Simulation summary

Fe2TiO5 (Cmc21)
functional: DFT (PBE)
hole mass (harmonic mean over directions): 1.418 m_e
largest spin moment on one atom: 3.870 μB

marcasite-type RuAs2 (Pnnm), +3% biaxial strain in the (001) plane
functional: DFT (r2SCAN)
hole mass (harmonic mean over directions): 1.023 m_e
energy relative to the unstrained cell: 36.66 meV/atom
mean in-plane stress, positive in tension: 10.91 GPa

WSSe (P-6m2), -2% biaxial strain in the (0001) plane
functional: PBE+D3(BJ)
remark: doubtful
hole mass (harmonic mean over directions): 0.640 m_e

LaCuOSe (P4/nmm)
functional: AM05
hole mass (harmonic mean over directions): 0.566 m_e
lab value: LaCuOSe (P4/nmm): hole mass = 1.6 m_e (1.7e+21 carriers per cm³, 298 K, Mg-doped, degenerate p-type, epitaxial film, free-carrier absorption)

AlAsNP (P3m1)
functional: r²SCAN+rVV10
remark: doubtful
hole mass (harmonic mean over directions): 0.658 m_e

AlNO4 (P3221)
functional: DFT (PBEsol)
remark: doubtful
hole mass (harmonic mean over directions): 5.736 m_e

KSrCO3F (P-6m2), -1% biaxial strain in the (0001) plane
functional: DFT (PBE)
remark: doubtful
hole mass (harmonic mean over directions): 1.883 m_e

InGaAlN3 (P3m1)
functional: PBE+D3(BJ)
hole mass (harmonic mean over directions): 0.570 m_e

SnGeSi2O8 (Pmmm), +0.5% uniaxial strain along [010]
functional: revPBE+D3(BJ)
hole mass (harmonic mean over directions): 1.486 m_e

In2BrI (Cm), +2% biaxial strain in the (001) plane
functional: DFT-LDA
remark: doubtful: the k-points may have missed a band edge, or a crossing of bands
hole mass (harmonic mean over directions): 0.210 m_e

SnSi3O8 (P3), +3% biaxial strain in the (0001) plane, other dimensions held
functional: DFT (PBEsol)
hole mass (harmonic mean over directions): 1.570 m_e
energy relative to the unstrained cell: 6.304 meV/atom
mean in-plane stress, positive in tension: 2.970 GPa

ScTaO4 (Pnc2)
functional: r²SCAN+rVV10
hole mass (harmonic mean over directions): 2.772 m_e
shear modulus (Hill average): 79.18 GPa
Young's modulus (Hill average): 208.4 GPa
Poisson's ratio (Hill average): 0.316
longitudinal speed of sound in a polycrystal: 6.510 km/s

HfTi3O8 (Cmmm), -1.5% biaxial strain in the (100) plane
functional: DFT (r2SCAN)
hole mass (harmonic mean over directions): 2.335 m_e
energy relative to the unstrained cell: 9.799 meV/atom
mean in-plane stress, positive in tension: -9.576 GPa

InAl2GaSe6 (R3)
functional: DFT-LDA
remark: doubtful: the gap is so narrow that the bands may be inverted
hole mass (harmonic mean over directions): 0.471 m_e

ZrSiO4 (P-421m), at 2.5 GPa
functional: DFT (PBEsol)
hole mass (harmonic mean over directions): 2.160 m_e

Ta3VS10 (Amm2)
functional: PBE+U
remark: doubtful
hole mass (harmonic mean over directions): 0.738 m_e

rock-salt RbF (Fm-3m), -2% biaxial strain in the (110) plane
functional: DFT (PBE)
remark: doubtful
hole mass (harmonic mean over directions): 2.998 m_e

ZrTi3O8 (C222), +2.4% shear strain between [100] and [010]
functional: DFT (PBEsol)
remark: doubtful: the cells may differ in a second way, such as a distortion that only some of them made, so their differences needn't come from the stated change
hole mass (harmonic mean over directions): 2.569 m_e

InBAlN3 (P3m1)
functional: DFT (PBEsol)
hole mass (harmonic mean over directions): 0.441 m_e

KAgSnF6 (F-43m)
functional: DFT (PBEsol)
remark: doubtful
hole mass (harmonic mean over directions): 2.343 m_e

rutile TiO2 (P42/mnm), at 3 GPa
functional: GFN1-xTB (tight binding)
hole mass (harmonic mean over directions): 0.840 m_e
lab value: TiO2 (anatase, I41/amd) at ambient pressure: hole mass = 0.8 m_e

Ga7P6As (R3m)
functional: DFT-LDA
hole mass (harmonic mean over directions): 0.228 m_e
shear modulus (Hill average): 54.79 GPa
Young's modulus (Hill average): 136.0 GPa
elastic constant C11: 169.7 GPa
elastic constant C12: 51.38 GPa

CaSrHf2O6 (P4/mmm)
functional: revPBE
remark: doubtful
hole mass (harmonic mean over directions): 1.276 m_e

Sn2Ge3SiN8 (Cm), +2.4% uniaxial strain along [001]
functional: PW91
hole mass (harmonic mean over directions): 0.840 m_e